crystal	system	method	remark	result
rhombohedral barium titanate	substitutional vanadium impurity at the Ba site	DD-RSH-CAM	this charge state isn't settled	distance from the V atom to its nearest neighbour, O (charge 0) 1.94 Å; displacement of the V atom from the lattice site (charge 0) 1.12 Å; distance from the V atom to its nearest neighbour, O (charge -3) 2.04 Å; displacement of the V atom from the lattice site (charge -3) 0.79 Å
cuprite (cuprous oxide)	substitutional vanadium impurity at the Cu site	DFT (r2SCAN)	-	distance from the V atom to its nearest neighbour, O (charge +2) 1.87 Å; displacement of the V atom from the lattice site (charge +2) 0.04 Å; distance from the V atom to its nearest neighbour, O (charge +1) 1.88 Å; displacement of the V atom from the lattice site (charge +1) 0.20 Å; distance from the V atom to its nearest neighbour, O (charge -1) 1.75 Å; displacement of the V atom from the lattice site (charge -1) 0.32 Å